Calculated properties

DFT (r2SCAN) predicts that La3Ni (space group #62) (remark: the magnetic order is undecided) has a total magnetic moment per atom of 0.09 Bohr magnetons per atom.

G0W0 with spin-orbit coupling predicts that LiIn3As2S2 (space group #115) has a computed band gap E_g of 1.24 eV.